Calculated properties

AlB2-type CrB2 (space group P6/mmm) was studied in PBE0, where its formation energy equals -0.3 eV/atom. When CrB2 (P6/mmm) is measured, the formation enthalpy is -30 kcal/mol (298 K).
europium oxysulfate (Eu2O2(SO4)) (space group C2/c) was studied in r2SCAN+D3, where its formation energy equals -2.6 eV/atom.